Simulation summary

compound; system; functional; remark; result
chlorinated α-Al2O3(0001) slab with a terminal Cl density of 5.1 nm⁻² and a bridging OH density of 5.1 nm⁻²; "surface Al atom (bonded to 3 O, and to N of the adsorbate; 2.2 Å below the adsorbate-free surface's top heavy atom) beside the adsorbed product of the step O-H* + Zr(NMe2)4 → O-Zr(NMe2)3* + HNMe2, adsorbed at an areal density of 0.73/nm²"; HSE06 ΔSCF on r2SCAN+rVV10 geometries; "its lab check passed, but had no case like this; the product may have lower forms"; Al 2p3/2 CLS relative to the substrate component -0.24 eV
AlN(0001) surface with three F atoms per four surface Al atoms; "surface Al atom (bonded to 3 N and F; 1.8 Å below the adsorbate-free surface's top heavy atom) beside intact adsorbed BCl3, adsorbed at an areal density of 1.00/nm²"; PBEsol ΔSCF on r2SCAN+rVV10 geometries; "its lab check passed, but had no case like this; the slab has an unscreened polarization field; the slab's own field lowers the top's lines by roughly 0.55 eV against the substrate's; a bond of the surface opens"; Al 2p3/2 CLS relative to the substrate component 0.86 eV
hydroxylated m-ZrO2(001) slab with 7.5 bridge-bonded OH per nm² of surface; "Al atom (in C4H10Al; bonded to 2 C, and to 2 O of the surface) of the adsorbed product of the step O-H* + AlEt3 → O-AlEt2* + C2H6, adsorbed at an areal density of 0.93/nm²"; r2SCAN ΔSCF on r2SCAN+rVV10 geometries; "not checked against measurements; the product may have lower forms"; "binding-energy shift of the Al 2p3/2 photoelectron peak relative to the Al site with 3 Al–C bonds in the gas-phase AlEt3 precursor -1.57 eV; initial-state part of the Al 2p3/2 shift (relative to Al bonded to 3 C in gaseous AlEt3) -0.37 eV; final-state (screening) part of the Al 2p3/2 shift (relative to Al bonded to 3 C in gaseous AlEt3) -1.20 eV"